Simulation summary

According to hybrid DFT (HSE06), the (110) surface plane of ordered Cs0.2Rb0.8Br [#139] (6.9 Å film) has a surface energy γ of 0.09 J/m².
According to MS0, the (100) surface plane of Cu5Co2 [#71] (3.7 Å film) (remark: doubtful: it includes the strain energy of another functional's geometry) has a surface energy γ of 2.03 J/m².
According to hybrid DFT (HSE06), the (001) surface of InSnSe3 [P-1] (21.6 Å film) (remark: doubtful: it includes the strain energy of another functional's geometry) has a surface energy γ of 0.27 J/m².
At the DFT (r2SCAN) level, the (001) surface plane of Sn2Se3 [#62] (14.3 Å film) shows a surface energy γ of 0.08 J/m².
At the DFT (r2SCAN) level, the (110) surface plane of Al2NiTi [#123] (10.0 Å film) (remark: doubtful: it includes the strain energy of another functional's geometry) shows a surface energy γ of 1.90 J/m².
At the DFT-PBEsol level, the (100) surface of TaNb7 [I4/mmm] (9.2 Å film) shows a surface energy γ of 2.35 J/m².
According to r²SCAN+rVV10, the (100) surface of FeCo4 [I4/m] (9.4 Å film) (remark: doubtful: it includes the strain energy of another functional's geometry) has a surface energy γ of 3.13 J/m².
At the DFT (r2SCAN) level, the (001) surface plane of AgAu8Pd2 [#12] (12.3 Å film) shows a surface energy γ of 1.32 J/m².
According to OFR2, the (100) surface plane of RuMoGe4 [#11] (12.6 Å film) (remark: doubtful: it includes the strain energy of another functional's geometry) has a surface energy γ of 1.29 J/m².
At the DFT (LDA) level, the (11-20) surface plane of Ir3Si2 [#164] (4.0 Å film) (remark: doubtful: it includes the strain energy of another functional's geometry) shows a surface energy γ of 2.94 J/m².
At the PBEsol+SOC level, the (100) surface of Ce2Pd2Cd [P4/mbm] (3.8 Å film) shows a surface energy γ of 1.35 J/m².
At the SevenNet-l3i5 (machine-learned potential) level, the (110) surface plane of ordered Ba0.5Ca1.5Ge [#26] (8.6 Å film) shows a surface energy γ of 0.38 J/m².
According to DFT (r2SCAN), the (11-20) surface plane of CoIr [#187] (6.6 Å film) has a surface energy γ of 2.72 J/m².
According to DFT (LDA), the (100) surface of Zr2TiSi2 [P4/mbm] (10.2 Å film) (remark: doubtful: it includes the strain energy of another functional's geometry) has a surface energy γ of 2.65 J/m².
According to hybrid DFT (HSE06), the (010) surface plane of In6Mg5Sr [#65] (21.2 Å film) (remark: doubtful: it includes the strain energy of another functional's geometry) has a surface energy γ of 0.71 J/m².
At the DFT (r2SCAN) level, the (010) surface plane of ZnMg3Ca [#11] (8.5 Å film) shows a surface energy γ of 0.77 J/m².
According to DFT-PBEsol, the (100) surface of Hf5NbIn2 [I4/mmm] (8.7 Å film) has a surface energy γ of 1.70 J/m².
At the DFT-PBEsol level, the (100) surface plane of Ni3V [#59] (6.1 Å film) shows a surface energy γ of 2.53 J/m².
At the vdW-DF3-opt1 level, the (001) surface plane of Bi2GaIn8 [#71] (8.1 Å film) (remark: doubtful: it includes the strain energy of another functional's geometry) shows a surface energy γ of 0.56 J/m².
According to hybrid DFT (HSE06), the (001) surface of Au4Ag3 [Immm] (10.0 Å film) (remark: doubtful: it includes the strain energy of another functional's geometry) has a surface energy γ of 1.02 J/m².
At the DFT (LDA) level, the (110) surface plane of Ni3Ca2O8 [#12] (15.0 Å film) (remark: doubtful: it includes the strain energy of another functional's geometry) shows a surface energy γ of 1.37 J/m².
At the DFT-PBEsol level, the (100) surface of BaAu2P4 [Fddd] (8.2 Å film) shows a surface energy γ of 0.99 J/m².
According to HSE12s, the (101) surface of Si4C [I41/amd] (10.4 Å film) (remark: doubtful: it includes the strain energy of another functional's geometry) has a surface energy γ of 1.30 J/m².
According to hybrid DFT (HSE06), the (10-10) surface plane of TiPo [#194] (12.9 Å film) (remark: doubtful: it includes the strain energy of another functional's geometry) has a surface energy γ of -0.25 J/m².
According to PET-OMAD-S (machine-learned potential), the (101) surface plane of Hf2Ge [#140] (4.1 Å film) has a surface energy γ of 2.01 J/m².
According to r²SCAN+SOC, the (11-20) surface plane of CuKTe [#194] (11.0 Å film) has a surface energy γ of 0.38 J/m².
At the DFT (r2SCAN) level, the (010) surface plane of ordered MnP0.5As0.5 [#31] (10.6 Å film) (remark: doubtful: it includes the strain energy of another functional's geometry) shows a surface energy γ of 1.28 J/m².
At the hybrid DFT (HSE06) level, the (101) surface plane of CuPd3Pt2 [#123] (10.7 Å film) (remark: doubtful: it includes the strain energy of another functional's geometry) shows a surface energy γ of 1.62 J/m².
According to r²SCAN+rVV10, the (110) surface of MgMnAu2 [Fm-3m] (9.0 Å film) (remark: doubtful: it includes the strain energy of another functional's geometry) has a surface energy γ of 1.26 J/m².
According to DFT (r2SCAN), the (001) surface plane of RuCs4O4 [#87] (5.9 Å film) (remark: not the ground state) has a surface energy γ of 0.19 J/m².
At the MACE-MPA-0 (machine-learned potential) level, the (110) surface plane of RuCaBa2O6 [#225] (8.8 Å film) (remark: not the ground state) shows a surface energy γ of 0.94 J/m².
According to EAM (force field), the (010) surface of W7Ag [Cmmm] (4.4 Å film) has a surface energy γ of 2.28 J/m².